## TaPtCu₄ (F4̄3m)
BLYP results
calculated energy band gap: 0.0 eV

## Ga₃BP₄ (R3m)
GGA-PBEsol results
ΔHf: -0.2 eV/atom

## ordered CsMg₀.₅Cd₀.₅As₀.₂₅P₀.₇₅ (Fmm2)
r²SCAN results
remark: doubtful
hole effective mass mh* harmonically averaged over directions: 0.634 m_0

## MnSnTaS₆ (P3m1)
LDA (VWN) results
net spin moment: 0.3 μ_B/atom